Crystal; Case; Theory; Remark; Result
O vacancy in a-InGaZnO4; 168-atom sample no. 8, Fermi level at the conduction band minimum, against ½O2; DD-PBE0; "a learned potential made the glass; not checked against measurements"; formation energy E^f[X^q] of the lowest-energy site, q = 0 2.33 eV
hydrogen interstitial (H_i) in a-In-Ga-Zn-O with In:Ga:Zn = 5:1:6; 162-atom sample no. 4, Fermi level at the conduction band minimum, against ½H2; DD-PBE0; "a learned potential made the glass; not checked against measurements"; "formation energy E^f[X^q] of the lowest-energy site, q = +1 -0.66 eV; lowest formation energy over sites at charge -1, considering only hydride configurations at -1 0.69 eV; ΔEf of OH adjacent to two trapped electrons at its lowest-energy site (q = -1) 0.09 eV"
O vacancy in amorphous In–Ga–Zn–O with a cation ratio In:Ga:Zn of 10:1:1; 177-atom sample no. 3, Fermi level at the conduction band minimum, against ½O2; HSE06; "a learned potential made the glass; not checked against measurements; corrected for the glass's own relaxation"; formation energy E^f[X^q] of the lowest-energy site, q = +2 0.76 eV
H_i in a-Ga-Zn-O (Ga:Zn = 1:1); 162-atom sample no. 7, Fermi level at the conduction band minimum, against ½H2; HSE06; "a learned potential made the glass; not checked against measurements"; "formation energy E^f[X^q] of the lowest-energy site, q = +1 -0.38 eV; lowest formation energy over sites at charge -1, considering only hydride configurations at -1 0.06 eV; ΔEf of OH adjacent to two trapped electrons at its lowest-energy site (q = -1) 0.43 eV"
hydrogen interstitial (H_i) in a-In-Sn-Zn-O with In:Sn:Zn = 3:1:2; 145-atom sample no. 4, Fermi level at the conduction band minimum, against ½H2; HSE06; "a learned potential made the glass; not checked against measurements"; "formation energy E^f[X^q] of the lowest-energy site, q = +1 -1.17 eV; lowest formation energy over sites at charge -1, considering only hydride configurations at -1 1.12 eV; ΔEf of OH adjacent to two trapped electrons at its lowest-energy site (q = -1) -0.05 eV"
interstitial H in amorphous Ga-Zn oxide (Ga:Zn = 5:1); 174-atom sample no. 5, Fermi level at the conduction band minimum, against ½H2; HSE06 (relaxed in HSE06); "a learned potential made the glass; not checked against measurements"; "formation energy E^f[X^q] of the lowest-energy site, q = +1 -0.13 eV; lowest formation energy over sites at charge -1, considering only hydride configurations at -1 0.01 eV; ΔEf of OH adjacent to two trapped electrons at its lowest-energy site (q = -1) -0.19 eV"
hydrogen interstitial (H_i) in a-In-Ga-Zn-O with In:Ga:Zn = 1:1:2; 162-atom sample no. 2, Fermi level at the conduction band minimum, against ½H2; HSE06 (relaxed in HSE06); "a learned potential made the glass; not checked against measurements"; "formation energy E^f[X^q] of the lowest-energy site, q = +1 -0.73 eV; lowest formation energy over sites at charge -1, considering only hydride configurations at -1 0.26 eV"
O vacancy in amorphous In–Ga–Zn–O with a cation ratio In:Ga:Zn of 1:1:4; 156-atom sample no. 5, Fermi level at the conduction band minimum, against ½O2; HISS; "a learned potential made the glass; not checked against measurements"; formation energy E^f[X^q] of the lowest-energy site, q = 0 2.90 eV
an O vacancy in amorphous In-Ga-Zn oxide (In:Ga:Zn = 1:2:1); 171-atom sample no. 3, Fermi level at the conduction band minimum, against ½O2; HISS; "a learned potential made the glass; not checked against measurements; corrected for the glass's own relaxation"; formation energy E^f[X^q] of the lowest-energy site, q = +2 3.53 eV
oxygen vacancy in amorphous In–Zn–O (In:Zn = 5:1); 174-atom sample no. 1, Fermi level at the conduction band minimum, against ½O2; r2SCAN; "a learned potential made the glass; not checked against measurements"; formation energy E^f[X^q] of the lowest-energy site, q = +2 0.98 eV
hydrogen interstitial (H_i) in a-In-Ga-Zn-O with In:Ga:Zn = 3:2:1; 174-atom sample no. 4, Fermi level at the conduction band minimum, against ½H2; r2SCAN; "a learned potential made the glass; not checked against measurements"; "formation energy E^f[X^q] of the lowest-energy site, q = +1 -1.39 eV; lowest formation energy over sites at charge -1, considering only hydride configurations at -1 1.00 eV"
interstitial H in amorphous In-Zn oxide (In:Zn = 1:5); 150-atom sample no. 5, Fermi level at the conduction band minimum, against ½H2; r2SCAN; "a learned potential made the glass; not checked against measurements; the trap may ionise in a larger cell; includes a lasting rearrangement of the glass"; ΔEf of OH adjacent to two trapped electrons at its lowest-energy site (q = -1) 0.67 eV
oxygen vacancy in amorphous In–Zn–O (In:Zn = 2:1); 168-atom sample no. 1, Fermi level at the conduction band minimum, against ½O2; HSE06 (relaxed in HSE06); "a learned potential made the glass; not checked against measurements"; "formation energy E^f[X^q] of the lowest-energy site, q = +2 1.39 eV; formation energy E^f[X^q] of the lowest-energy site, q = 0 2.10 eV"
hydrogen interstitial (H_i) in a-In-Ga-Zn-O with In:Ga:Zn = 5:1:3; 168-atom sample no. 1, Fermi level at the conduction band minimum, against ½H2; HSE06 (relaxed in HSE06); "a learned potential made the glass; not checked against measurements"; "formation energy E^f[X^q] of the lowest-energy site, q = +1 -1.30 eV; lowest formation energy over sites at charge -1, considering only hydride configurations at -1 0.53 eV; ΔEf of OH adjacent to two trapped electrons at its lowest-energy site (q = -1) 0.51 eV"
H_i in a-In-Ga-O (In:Ga = 3:1); 180-atom sample no. 4, Fermi level at the conduction band minimum, against ½H2; HSE06; "a learned potential made the glass; not checked against measurements; the trap may ionise in a larger cell"; ΔEf of OH adjacent to two trapped electrons at its lowest-energy site (q = -1) 0.61 eV
H_i in a-Ga-Zn-O (Ga:Zn = 1:5); mean over samples, Fermi level at the conduction band minimum, against ½H2; r2SCAN; "a learned potential made the glass; not checked against measurements"; "formation energy E^f[X^q] of the lowest-energy site, q = +1 -1.04 eV; lowest formation energy over sites at charge -1, considering only hydride configurations at -1 0.49 eV"
hydrogen interstitial (H_i) in a-In-Ga-Zn-O with In:Ga:Zn = 2:1:3; 162-atom sample no. 1, Fermi level at the conduction band minimum, against ½H2; HISS; "a learned potential made the glass; not checked against measurements; includes a lasting rearrangement of the glass"; ΔEf of OH adjacent to two trapped electrons at its lowest-energy site (q = -1) 0.09 eV
hydrogen interstitial (H_i) in a-In-Ga-Zn-O with In:Ga:Zn = 4:2:3; mean over samples, Fermi level at the conduction band minimum, against ½H2; HSE06 (relaxed in HSE06); "a learned potential made the glass; not checked against measurements"; "formation energy E^f[X^q] of the lowest-energy site, q = +1 -1.29 eV; lowest formation energy over sites at charge -1, considering only hydride configurations at -1 0.56 eV"
hydrogen interstitial (H_i) in a-In-Ga-Zn-O with In:Ga:Zn = 1:3:2; 168-atom sample no. 8, Fermi level at the conduction band minimum, against ½H2; HSE06; "a learned potential made the glass; not checked against measurements; includes a lasting rearrangement of the glass"; ΔEf of OH adjacent to two trapped electrons at its lowest-energy site (q = -1) -0.65 eV
hydrogen interstitial (H_i) in a-In-Ga-Zn-O with In:Ga:Zn = 4:1:1; 174-atom sample no. 7, Fermi level at the conduction band minimum, against ½H2; HSE06; "a learned potential made the glass; not checked against measurements; corrected for the glass's own relaxation"; formation energy E^f[X^q] of the lowest-energy site, q = +1 -1.26 eV
hydrogen interstitial (H_i) in a-In-Ga-Zn-O with In:Ga:Zn = 1:4:1; 174-atom sample no. 2, Fermi level at the conduction band minimum, against ½H2; DD-PBE0; "a learned potential made the glass; not checked against measurements"; "formation energy E^f[X^q] of the lowest-energy site, q = +1 -0.09 eV; lowest formation energy over sites at charge -1, considering only hydride configurations at -1 0.07 eV; ΔEf of OH adjacent to two trapped electrons at its lowest-energy site (q = -1) -0.72 eV"
H_i in a-In-Zn-O (In:Zn = 1:2); 156-atom sample no. 7, Fermi level at the conduction band minimum, against ½H2; HISS; "a learned potential made the glass; not checked against measurements; corrected for the glass's own relaxation"; formation energy E^f[X^q] of the lowest-energy site, q = +1 -0.95 eV
O vacancy in amorphous In–Ga–Zn–O with a cation ratio In:Ga:Zn of 1:3:6; 154-atom sample no. 3, Fermi level at the conduction band minimum, against ½O2; DD-PBE0; "a learned potential made the glass; not checked against measurements"; "formation energy E^f[X^q] of the lowest-energy site, q = +2 4.10 eV; formation energy E^f[X^q] of the lowest-energy site, q = 0 2.82 eV"
O vacancy in amorphous In–Ga–Zn–O with a cation ratio In:Ga:Zn of 3:1:2; 168-atom sample no. 2, Fermi level at the conduction band minimum, against ½O2; HSE06 (relaxed in HSE06); "a learned potential made the glass; not checked against measurements"; "formation energy E^f[X^q] of the lowest-energy site, q = +2 1.70 eV; formation energy E^f[X^q] of the lowest-energy site, q = 0 2.24 eV"
interstitial H in amorphous Ga2O3; 180-atom sample no. 3, Fermi level at the conduction band minimum, against ½H2; HSE06; "a learned potential made the glass; not checked against measurements; includes a lasting rearrangement of the glass"; ΔEf of OH adjacent to two trapped electrons at its lowest-energy site (q = -1) 0.08 eV
H_i in a-Ga-Zn-O (Ga:Zn = 2:1); 168-atom sample no. 2, Fermi level at the conduction band minimum, against ½H2; HISS; "a learned potential made the glass; not checked against measurements; includes a lasting rearrangement of the glass"; ΔEf of OH adjacent to two trapped electrons at its lowest-energy site (q = -1) -0.82 eV
H_i in a-In-Zn-O (In:Zn = 1:1); 162-atom sample no. 6, Fermi level at the conduction band minimum, against ½H2; HSE06 (relaxed in HSE06); "a learned potential made the glass; not checked against measurements; the trap may ionise in a larger cell"; ΔEf of OH adjacent to two trapped electrons at its lowest-energy site (q = -1) -0.03 eV
H_i in a-In-Ga-O (In:Ga = 1:5); 180-atom sample no. 2, Fermi level at the conduction band minimum, against ½H2; HISS; "a learned potential made the glass; not checked against measurements; includes a lasting rearrangement of the glass"; ΔEf of OH adjacent to two trapped electrons at its lowest-energy site (q = -1) -0.45 eV
O vacancy in amorphous In–Ga–Zn–O with a cation ratio In:Ga:Zn of 2:3:1; 174-atom sample no. 7, Fermi level at the conduction band minimum, against ½O2; r2SCAN; "a learned potential made the glass; not checked against measurements"; "formation energy E^f[X^q] of the lowest-energy site, q = +2 1.87 eV; formation energy E^f[X^q] of the lowest-energy site, q = 0 2.79 eV"